| Crystal | Space group | System | Theory | Remark | Result |
|---|---|---|---|---|---|
| Cu (111), bare | - | reaction SiMe2(tBu)(NMe2) → C8H20NSi* + H* (by C-H scission; SiMe2(tBu)(NMe2) = (tert-butyl)(dimethylamino)dimethylsilane), 0.88 nm² cell | r2SCAN+rVV10 | this method missed its lab check on barriers | activation barrier (from the adsorbed state) 0.91 eV; transition-state energy (relative to the separated reactants) 0.02 eV |
| unsaturated As bond with As, Ga and In back-bonds, one each, near the interface of Al₂O₃ on As-terminated In₀.₅Ga₀.₅As(001) | - | 1.4 Å into the In0.5Ga0.5As from interface 2, the lower As-terminated (001) face of In0.5Ga0.5As against Al2O3, total charge 0, reaction: among the atoms of As• + H2O, a step that breaks O-H and forms As-H | r2SCAN+rVV10 | one path at one site in one model; a more direct path may be much lower; not checked against measurements | energy of the transition state relative to the neutral dangling bond alone and H2O in the gas -0.94 eV |
| homogeneous gas reaction in which VCl₄ and Al(CH₃)₃ swap ligands to yield V(CH₃)Cl₃ and Al(CH₃)₂Cl | - | - | PBE0-D3(BJ)//ωB97X-D3(BJ) | not checked against measurements | reaction enthalpy at 298 K -47.6 kJ/mol |
| Si–C cleavage reaction of Si(OH)₂F-CH₂SiH₃ (a cluster modeling SiC or SiCO) with HF in water | - | 3 further explicit waters, etchant at 1 mol/L, direct path with no adduct | DLPNO-CCSD(T)/CBS//B3LYP-D4 plus ωB97M-V/SMD solvation | this method missed its lab check | Gibbs energy of the reactant complex relative to the separated reactants (25 °C) 22.9 kJ/mol; Gibbs energy of the transition state relative to the separated reactants (Si-F forms, Si-C breaks and 3 H transfers, 25 °C) 162.8 kJ/mol; Gibbs energy of the product complex relative to the separated reactants (25 °C) -76.3 kJ/mol |
| gas-phase reaction Si(NMe2)3(OtBu) → Si(NMe2)3 + OtBu | - | - | ωB97M-V//PBE0-D3(BJ) | not checked against measurements | bond dissociation enthalpy at 298 K 518.1 kJ/mol; Gibbs energy of reaction at 298 K and 1 bar 453 kJ/mol; Gibbs energy of reaction at 500 K and 1 bar 407 kJ/mol; Gibbs energy of reaction at 700 K and 1 bar 363 kJ/mol |
| amorphous TiO2 with 4.1 OH per nm² | - | reaction Ru(tmm)(CO)3 → Ru(tmm)(CO)2* + CO (Ru(tmm)(CO)3 = tricarbonyl(trimethylenemethane)ruthenium) at a full inhibitor layer of butylphosphonic acid (bound by BuPO3H2 + OH* → PC4H10O3* + H2O; 3.4 per nm²), 1.46 nm² cell | r2SCAN+rVV10 | one patch of a glass that a learned potential made | reacting Ru-O distance at the transition state 2.75 Å; reacting Ru-C distance at the transition state 2.76 Å |
| amorphous SiOCN with 11 at.% H (Si₄₀O₄₀N₁₈C₁₀H₁₄ model) | - | one HCl molecule, at one cell's lowest site, centred 2.79 Å from the nearest atom of the undisturbed glass, closest contact H to O 1.88 Å | r2SCAN on r2SCAN+rVV10 geometries | not checked against measurements; the glass is a bond-switching model; for the intact gas, which may also react with the glass | solution energy (from the free gas, negative if bound) -0.29 eV |
| a-InGaZnO (In:Ga:Zn = 3:1:1) | - | O atom (bonded to 3 In; 3.82 Å from the defect) at an O vacancy holding one H (charge +1; as H on metal; the missing O was bonded to 2 In and 1 Zn; nearest metals In at 1.8 Å, Zn at 1.9 Å, In at 2.1 Å, In at 3.3 Å and Zn at 3.4 Å) | r2SCAN meta-GGA | such values missed their lab check; a learned potential made the glass; includes a lasting rearrangement of the glass | quadrupole coupling C_Q of ¹⁷O -4.11 MHz; field-gradient asymmetry η 0.76 |
| hybrid organosilica glass (SiCOH) with CH₂ substituted for one in four bridging oxygens (simulation cell Si₃₂C₁₆O₄₈H₃₂) | - | one N2 molecule, at one cell's lowest site, centred 3.03 Å from the nearest atom of the undisturbed glass, closest contact N to H 2.81 Å, at rest | r2SCAN+rVV10 | the glass is a bond-switching model | Bader charge of the molecule -0.01 e; bond length in the molecule 1.112 Å; largest displacement of an atom of the glass 0.05 Å; strain energy of the glass 0.01 eV |
| Cu₂O(100) with 5.6×10¹⁴ cm⁻² bridging OH (copper native oxide model) | - | reaction O-H* + Ru(tmm)(CO)3 → O-Ru(CO)3(tmm·H)* (Ru(tmm)(CO)3 = tricarbonyl(trimethylenemethane)ruthenium) at a full inhibitor layer of acetylacetone (enol) (bound by Hacac + OH* → C5H7O2* + H2O; 2.8 per nm²), 1.43 nm² cell, gas at 10 Pa | transition-state theory on HSE06-D3(BJ)//r2SCAN+rVV10 | not checked against measurements; a higher saddle may lie on the way; from a constrained structure, not a true saddle; the true top may be higher; with estimated vibrations | log10 of the rate constant of the reaction from the adsorbed state in s⁻¹ (250 °C) -16.5 |
| wurtzite Al₀.₇₅Sc₀.₂₅N with 12.5% B on the cation sublattice | - | stress-free, one quasi-random Al30Sc12B6N48 cell, uniform polarization reversal through the layered hexagonal structure | r2SCAN meta-GGA | the same calculation in r2SCAN+rVV10 missed its lab check; real films switch at far lower fields | intrinsic coercive field from the path's steepest slope (forward) 21.2 MV/cm; intrinsic coercive field from the path's steepest slope (backward) 33.1 MV/cm |
| Ag at the (10-12)[1-210] symmetric tilt grain boundary in hcp Ru | - | one solute atom per 0.69 nm² | r2SCAN meta-GGA | only its sign was checked against measurements | Rice-Wang change in the work of separation per solute atom (negative if embrittling) (solute left where the cleavage finds it) -0.41 eV; change in the work of separation per area (solute left where the cleavage finds it) -0.10 J/m² |
| β-silicon nitride | P6₃/m | Hf hopping between interstitial positions, path: the lowest for long-range travel along one line, charge +2 | DFT (PBEsol) | not checked against measurements | migration barrier 0.60 eV; migration volume (positive if pressure raises the barrier) -0.7 Å³ |
| tetragonal La₇Ni₁₆ | I-42m | r2SCAN structure | PBEsol + Boltzmann transport with a constant mean free path | the same calculation in r2SCAN missed its lab check | apparent carrier density from the size of the mean Hall coefficient at 295 K 2.31 ×10²² cm⁻³; Hall mobility at 295 K per nm of mean free path 0.828 cm²/(V s) |
| sapphire (aluminum oxide) | - | C–C defect pair (C_O–C_O), charge +2 | r2SCAN meta-GGA | such values missed their lab check, which had only other elements | initial-state Al 2p binding-energy shift from the perfect crystal (one atom 1.9 Å from the defect's centre) 1.13 eV; initial-state Al 2p binding-energy shift from the perfect crystal (one atom 2.3 Å from the defect's centre) 1.01 eV; initial-state Al 2p binding-energy shift from the perfect crystal (one atom 2.5 Å from the defect's centre) 0.99 eV; initial-state Al 2p binding-energy shift from the perfect crystal (one atom 2.6 Å from the defect's centre, the lower in value of 2 sorts there) 0.81 eV; initial-state Al 2p binding-energy shift from the perfect crystal (one atom 2.6 Å from the defect's centre, the higher in value of 2 sorts there) 1.24 eV; initial-state Al 2p binding-energy shift from the perfect crystal (one atom 2.9 Å from the defect's centre) 0.98 eV |
| bare Mo(110) | - | reaction MoO2Cl2 → MoO2Cl* + Cl* at a full inhibitor layer of butylamine (bound by BuNH2 → C4H10N* + ½ H2; 5.9 per nm²), 1.54 nm² cell, gas at 10 Pa | transition-state theory on r2SCAN+rVV10 | not checked against measurements; from a constrained structure, not a true saddle; the adsorbed precursor is ionized, so this holds only at about one per cell; the inhibitors move aside, over an unknown barrier; the rate leaves out the wait in a deeper state, so may be far too fast; the top may be a constrained point on the way into the layer; with estimated vibrations | Arrhenius activation energy of the reaction from the adsorbed state (400 °C) 2.03 eV; log10 of the prefactor of the reaction from the adsorbed state in s⁻¹ (400 °C) 12.2; log10 of the rate constant of the reaction from the adsorbed state in s⁻¹ (400 °C) -3.0 |